DFT results

HfSi2 (Cmcm), vacancy–N complex (V_{Si}–N_{i}), Si vacancy (4c, nearest neighbour Si at 2.39 Å) | LAK + defect scattering theory (remark: not checked against measurements) | residual resistivity in the dilute limit (averaged over directions) 58.1 μΩ cm per at.%
NiSi2 (Fm-3m), Co on Ni's site near Ni on Si's site | RPBE + defect scattering theory (remark: not checked against measurements; the real crystal may never be dilute in its defects; probably only metastable against splitting into two defects) | residual resistivity in the dilute limit 14.7 μΩ cm per at.%
Al4Ca (I4/mmm), rearranged defect that began as C on Ca's site | RPBE + defect scattering theory (remark: not checked against measurements; a host atom left its site as it relaxed; may depend on the cell's size) | residual resistivity in the dilute limit (averaged over directions) 76.6 μΩ cm per at.%
Al3Zr4 (P6/mmm), vacancy–N complex (V_{Al}–N_{i}) | LAK + defect scattering theory (remark: not checked against measurements) | residual resistivity in the dilute limit (averaged over directions) 49.2 μΩ cm per at.%
ZrAl3 (Pm-3m), vacancy–N complex (V_{Al}–N_{i}) | r²SCAN + defect scattering theory (remark: not checked against measurements) | residual resistivity in the dilute limit 12.4 μΩ cm per at.%
Ni2Al3 (P-3m1), interstitial N next to a vacancy of Al, vacancy on the 2d Al site | RPBE + defect scattering theory (remark: not checked against measurements; only metastable, as the same atoms are lower as a pair) | residual resistivity in the dilute limit (averaged over directions) 36.5 μΩ cm per at.%
NiAl3 (Pnma), vacancy–N complex (V_{Al}–N_{i}), vacant Al 8d position | RPBE + defect scattering theory (remark: not checked against measurements; only metastable, as the same atoms are lower as a pair) | residual resistivity in the dilute limit (averaged over directions) 44.0 μΩ cm per at.%
TiAl3 (I4/mmm), Cl on Al's site near Al on Ti's site, Strukturbericht D0_22 | LAK + defect scattering theory (remark: not checked against measurements) | residual resistivity in the dilute limit (averaged over directions) 40.7 μΩ cm per at.%
YAl3 (P63/mmc), vacancy–C complex (V_{Al}–C_{i}) | LAK + defect scattering theory (remark: not checked against measurements; probably only metastable against splitting into two defects; another form has nearly the same energy) | residual resistivity in the dilute limit (averaged over directions) 34.8 μΩ cm per at.%
AlLi (Fd-3m), rearranged defect that replaces one Al with N | PBEsol + defect scattering theory (remark: not checked against measurements) | residual resistivity in the dilute limit 138 μΩ cm per at.%
TiAl2 (Cmmm), vacancy–N complex (V_{Ti}–N_{i}), in the setting with a < b | PBEsol + defect scattering theory (remark: not checked against measurements) | residual resistivity in the dilute limit (averaged over directions) 57.1 μΩ cm per at.%
Al3Pd2 (P-3m1), O at a vacancy of Pd near Pd on Al's site, replacing one 1a Al atom | RPBE + defect scattering theory (remark: not checked against measurements; less reliable, as a host atom has left its site; probably only metastable against splitting into two defects) | residual resistivity in the dilute limit (averaged over directions) 34.9 μΩ cm per at.%
CoSi2 (Fm-3m), additional atom of rhodium, occupying a Co site after displacing its Co atom | LAK + defect scattering theory (remark: not checked against measurements; less reliable, as a host atom has left its site) | residual resistivity in the dilute limit 9.62 μΩ cm per at.%
Ni2Si (Pnma), interstitial O next to a vacancy of Si | r²SCAN + defect scattering theory (remark: not checked against measurements) | residual resistivity in the dilute limit (averaged over directions) 34.9 μΩ cm per at.% | residual resistivity in the dilute limit (along a) 34.2 μΩ cm per at.% | residual resistivity in the dilute limit (along b) 32.4 μΩ cm per at.% | residual resistivity in the dilute limit (along c) 38.1 μΩ cm per at.%
Nb (Im-3m), vacancy–C complex (V_{Nb}–C_{i}) | LAK + defect scattering theory | residual resistivity in the dilute limit 8.91 μΩ cm per at.%
Mo3Al8 (C2/m), off-center substitutional Cl at the Al site, Al on Wyckoff site 4i with its nearest neighbor (Al) at 2.65 Å, monoclinic β = 101° | r²SCAN + defect scattering theory (remark: not checked against measurements; only the initial slope, as a whole at.% may add far less; may not be converged with the cell's size) | residual resistivity in the dilute limit (averaged over directions) 14700 μΩ cm per at.% | residual resistivity in the dilute limit (along a) 11000 μΩ cm per at.% | residual resistivity in the dilute limit (along b) 21700 μΩ cm per at.% | residual resistivity in the dilute limit (along c) 12200 μΩ cm per at.%
Ti5Si3 (P63/mcm), vacancy–O complex (V_{Ti}–O_{i}), V_Ti on Wyckoff 6g | LAK + defect scattering theory (remark: not checked against measurements; only the initial slope, as a whole at.% may add far less) | residual resistivity in the dilute limit (averaged over directions) 78.5 μΩ cm per at.%
Al3Hf (I4/mmm), interstitial C next to a vacancy of Al, vacancy on the 4d Al site, in a hole beside the vacant site, D022 structure | RPBE + defect scattering theory (remark: not checked against measurements) | residual resistivity in the dilute limit (averaged over directions) 26.1 μΩ cm per at.%
CaSi2 (R-3m), rearranged defect that started as C on the Ca site | PBEsol + defect scattering theory (remark: not checked against measurements; a host atom left its site as it relaxed) | residual resistivity in the dilute limit (averaged over directions) 95.5 μΩ cm per at.%
LuSi (Cmcm), vacancy–N complex (V_{Lu}–N_{i}), in a hole beside the vacant site | LAK + defect scattering theory (remark: not checked against measurements; probably only metastable against splitting into two defects) | residual resistivity in the dilute limit (averaged over directions) 65.3 μΩ cm per at.%
NiSi (Pnma), interstitial O, having pushed one Ni off its site | r²SCAN + defect scattering theory (remark: not checked against measurements; less reliable, as a host atom has left its site; another form may be the real one; another form has nearly the same energy) | residual resistivity in the dilute limit (averaged over directions) 25.5 μΩ cm per at.% | residual resistivity in the dilute limit (along a) 21.5 μΩ cm per at.% | residual resistivity in the dilute limit (along b) 24.1 μΩ cm per at.% | residual resistivity in the dilute limit (along c) 30.9 μΩ cm per at.%
Zr3Al (Pm-3m), interstitial C next to a vacancy of Al | r²SCAN + defect scattering theory (remark: not checked against measurements; probably only metastable against splitting into two defects) | residual resistivity in the dilute limit 21.5 μΩ cm per at.%
NbSi2 (P6222), vacancy–C complex (V_{Nb}–C_{i}), in a hole beside the vacant site | r²SCAN + defect scattering theory (remark: not checked against measurements) | residual resistivity in the dilute limit (averaged over directions) 84.9 μΩ cm per at.% | residual resistivity in the dilute limit (along a) 101 μΩ cm per at.% | residual resistivity in the dilute limit (along c) 52.2 μΩ cm per at.%
Al6Re (Cmcm), off-center Cl on Al's site, the 8e Al site | LAK + defect scattering theory (remark: not checked against measurements; only the initial slope, as a whole at.% may add far less) | residual resistivity in the dilute limit (averaged over directions) 71.1 μΩ cm per at.%